DFT results

| crystal | system | theory | remark | E_a of diffusion ∥ [010], formation energy included, stoichiometric crystal at 300 °C [eV] | sum of formation and migration energies for diffusion across [010], stoichiometric composition at 300 °C [eV] |
|---|---|---|---|---|---|
| Si surface vacancy on MoSi2(101) (C11b, Si-terminated) | ideal cut, lowest-energy termination | r²SCAN | this method missed its lab check on pure metals' adatoms; this ideal face wouldn't be stable in equilibrium; may not be converged with the cell's size | 2.73 | 3.14 |